Calculated properties

| crystal | space group | method | remark | enthalpy of formation [eV per atom] |
|---|---|---|---|---|
| intermetallic FeSn<sub>8</sub> | P-62m, hexagonal | HSE06 hybrid DFT | - | 0.32 |
| intermetallic PtAg<sub>2</sub>CuIn<sub>2</sub> | P3m1, trigonal | optB86b-vdW | doubtful: it includes the strain energy of another functional's geometry | -0.09 |